PBEsol gives rhombohedral AgLi₄Cl₅ (space group R3m, #160) (uniaxial [11̄00] strain of +2%) a volume per atom of 21 Å³/atom.

PBEsol gives tetragonal Mg₄CsP₂As (space group P4/mmm, #123) a volume per atom of 25 Å³/atom.

PET-MAD-S 1.6 (machine-learned potential) predicts that rhombohedral BiSnCuTe (space group R3m, #160) has a volume per atom of 32 Å³/atom.

PET-OMat-S (machine-learned potential) predicts that rhombohedral BeK₂Rb₂AsP (space group R3m, #160) has a volume per atom of 36 Å³/atom.